First-principles data

We ran HSE06 on r2SCAN geometries on Ge-doped cubic BN (F-43m) with 3.12% of the N sites substituted (2.7×10²¹ cm⁻³) (periodic impurity array (q = 0), undoped r2SCAN latt. params., site sym. 3m, w/o SOC) (remark: not checked against measurements; another form is close in energy, and other methods may prefer it) and found that its calculated mean energy of the second-lowest minority-spin Ge p level in the gap (above the valence band edge) is 3.75 eV, its calculated bottom of the second-lowest minority-spin Ge p level in the gap (above the valence band edge) is 3.59 eV, its calculated top of the second-lowest minority-spin Ge p level in the gap (above the valence band edge) is 4.04 eV, its filling of the second-lowest minority-spin Ge p level in the gap is 0.0 % and its share on Ge of the second-lowest minority-spin Ge p level in the gap is 36 %.